DFT results

HSE12 predicts that AgPdRhZr [Pmmm] has a density of states N(E) averaged over approximately EF ± 0.2 eV of 0.135 states/eV per atom.
HSEsol+SOC predicts that Bi3Sn2Zn2As [C2] has a density of states N(E) averaged over approximately EF ± 0.2 eV of 0.044 states/eV per atom.
GGA-PBEsol predicts that Mo2VTiO6 [R3] ((0001) biaxial strain, ε = +2.4%) (remark: doubtful: it relaxed to a cell whose proportions differ from the given one's by over 8%) has a density of states N(E) averaged over approximately EF ± 0.2 eV of 0.485 states/eV per atom, a spin polarisation in the vicinity of the Fermi level of -45.21 %, a maximum local spin moment of 1.107 Bohr magnetons, a strain energy Es of 7.782 meV/atom and an average in-plane stress (tensile positive) of 4.997 GPa.
r²SCAN gives CGe3 [P-4m2] a density of states N(E) averaged over approximately EF ± 0.2 eV of 0.059 states/eV per atom.
DFT-LDA predicts that nickel trialuminide [C2/m] (under uniaxial strain of +2% in the [100] direction, other dimensions fixed) has a density of states N(E) averaged over approximately EF ± 0.2 eV of 0.474 states/eV per atom and a ⟨vF⟩ of 6.793 10⁵ m/s.
HSE predicts that SnPd5Si [P4/mmm] has a density of states N(E) averaged over approximately EF ± 0.2 eV of 0.124 states/eV per atom.
GGA-PBEsol predicts that CuAgAuPd [I-4m2] has a density of states N(E) averaged over approximately EF ± 0.2 eV of 0.295 states/eV per atom, a ⟨vF⟩ of 9.195 10⁵ m/s, a GH of 41.74 GPa, a Hill-averaged Young's modulus of 115.5 GPa, a single-crystal elastic constant C11 of 192.2 GPa and a single-crystal elastic constant C12 of 153.0 GPa.
HSE gives BaCdGa [P63/mmc] a density of states N(E) averaged over approximately EF ± 0.2 eV of 0.567 states/eV per atom, a GH of 18.22 GPa, a Hill-averaged Young's modulus of 45.45 GPa, a single-crystal elastic constant C11 of 68.51 GPa, a single-crystal elastic constant C12 of 24.06 GPa and a single-crystal elastic constant C13 of 18.90 GPa.
DFT-LDA gives ZnRu2Y2 [Immm] (shear strain of +3.6% between the [010] and [100] directions) a density of states N(E) averaged over approximately EF ± 0.2 eV of 0.811 states/eV per atom, a strain energy Es of 3.378 meV/atom and a shearing stress of 1.653 GPa.
WC predicts that Ta5Mo [P4/mmm] has a density of states N(E) averaged over approximately EF ± 0.2 eV of 1.131 states/eV per atom.
HISS gives CrIn4 [Im-3m] a density of states N(E) averaged over approximately EF ± 0.2 eV of 0.120 states/eV per atom.
OFR2 gives NbSi [Fm-3m] a density of states N(E) averaged over approximately EF ± 0.2 eV of 0.688 states/eV per atom and a ⟨vF⟩ of 5.394 10⁵ m/s.
GGA-PBEsol gives GaInPd2Ti2 [P-6m2] a density of states N(E) averaged over approximately EF ± 0.2 eV of 0.719 states/eV per atom, a polarization-averaged intraband plasma energy of 4.606 eV, an in-plane Drude plasma frequency of 2.971 eV, a Drude plasma energy ħω_p along the c axis of 6.781 eV, a mean ρ0 × λ over crystal directions of 10.20 10⁻¹⁶ Ω m² and a ρλ figure of merit for basal-plane transport of 21.35 10⁻¹⁶ Ω m².
HSE12s+SOC predicts that PdW3 [Pm-3n] has a density of states N(E) averaged over approximately EF ± 0.2 eV of 0.857 states/eV per atom.
SCAN gives Pb2ZnSnTe4 [R-3m] a density of states N(E) averaged over approximately EF ± 0.2 eV of 0.061 states/eV per atom.
GGA-PBEsol predicts that RhRuTa2 [Fm-3m] has a density of states N(E) averaged over approximately EF ± 0.2 eV of 1.458 states/eV per atom, a ⟨vF⟩ of 3.295 10⁵ m/s, a polarization-averaged intraband plasma energy of 6.064 eV and a mean ρ0 × λ over crystal directions of 5.376 10⁻¹⁶ Ω m².
PBEsol+SOC predicts that Sn2CuAu2Co [Immm] (remark: not the ground state) has a density of states N(E) averaged over approximately EF ± 0.2 eV of 0.630 states/eV per atom, a maximum local spin moment of 0.847 Bohr magnetons and a maximum absolute site-resolved orbital moment m_orb of 0.103 Bohr magnetons.
r2SCAN+SOC gives ZnSr4 [I4/m] a density of states N(E) averaged over approximately EF ± 0.2 eV of 1.065 states/eV per atom.
r2SCAN+rVV10 gives Ni4PdCr [F-43m] (constrained to the WPdNi4 lattice) a density of states N(E) averaged over approximately EF ± 0.2 eV of 1.718 states/eV per atom, a spin polarisation in the vicinity of the Fermi level of 1.21 % and a maximum local spin moment of 3.382 Bohr magnetons.
r2SCAN+D3(BJ) predicts that 1T-VTe2 [P-3m1] (-4.5% biaxial strain in the (0001) plane, other dimensions held) has a density of states N(E) averaged over approximately EF ± 0.2 eV of 0.629 states/eV per atom, a ⟨vF⟩ of 2.547 10⁵ m/s, a spin polarisation in the vicinity of the Fermi level of 68.87 %, a maximum local spin moment of 1.506 Bohr magnetons, a strain energy Es of 40.51 meV/atom and an average in-plane stress (tensile positive) of -6.179 GPa.
HSE predicts that Sn2Ca2SiP [P4mm] (constrained to the Ca2Sn2AsP lattice) has a density of states N(E) averaged over approximately EF ± 0.2 eV of 0.318 states/eV per atom.
r²SCAN predicts that Al2WTi3 [P-3m1] has a density of states N(E) averaged over approximately EF ± 0.2 eV of 0.368 states/eV per atom.
HSE gives Ti3BC3 [P4/mmm] a density of states N(E) averaged over approximately EF ± 0.2 eV of 0.180 states/eV per atom, a GH of 179.1 GPa, a Hill-averaged Young's modulus of 430.7 GPa, a single-crystal elastic constant C11 of 475.9 GPa, a single-crystal elastic constant C12 of 125.4 GPa and a single-crystal elastic constant C13 of 87.58 GPa.
HSE predicts that Ti2TaGe [Fm-3m] has a density of states N(E) averaged over approximately EF ± 0.2 eV of 0.588 states/eV per atom and a ⟨vF⟩ of 4.240 10⁵ m/s.